DFT results

Compound & Symmetry & System & Functional & Result \\
\hline
Hf-Ti-Fe compound Hf$_3$TiFe$_2$ & Amm2 & - & PBEsol+SOC & D(E) averaged from about 0.2 eV below to about 0.2 eV above E$_F$ 1.182 states/eV per atom; max. atomic spin moment m$_s$ 0.394 μ_B; maximum absolute m$_{orb}$ over all atomic sites 0.008 μ_B \\
CoAl3 & P63/mmc & +1.5% uniaxial strain along [0001] & HSE06 hybrid DFT & D(E) averaged from about 0.2 eV below to about 0.2 eV above E$_F$ 0.143 states/eV per atom; total energy per atom referenced to zero strain 2.784 meV per atom; tension-positive uniaxial stress 4.310 GPa \\
Ti-Cu-Al compound Ti$_4$CuAl & P4/mmm & +0.75% biaxial strain in the (110) plane & r2SCAN meta-GGA & D(E) averaged from about 0.2 eV below to about 0.2 eV above E$_F$ 0.829 states/eV per atom; total energy per atom referenced to zero strain 0.948 meV per atom; ⟨σ$_∥$⟩ (tension positive) 1.306 GPa \\
Hf2Nb2WC5 & R3m & +0.8% biaxial strain in the (0001) plane & vdW-DF-cx & D(E) averaged from about 0.2 eV below to about 0.2 eV above E$_F$ 0.272 states/eV per atom \\